Calculated properties

Si$_{4}$GeC$_{3}$ (space group P$\bar{4}$3m), biaxially strained by +0.8% in the (001) plane / optB88-vdW / softest optical mode frequency at q = 0 (negative if unstable): 217.2 cm-1